DFT results

According to LDA, monoclinic TiMoSn2S8 (P2/m) has a theoretical energy band gap of 0.00 eV.
According to r²SCAN, cubic ZrCu4Ga (F-43m) has a theoretical energy band gap of 0.00 eV.
According to LDA, tetragonal V4GaSi (P4/mmm) has a theoretical energy band gap of 0.00 eV.
At the WC level, tetragonal AgAu2InSb2 (P-4m2) shows a theoretical energy band gap of 0.00 eV.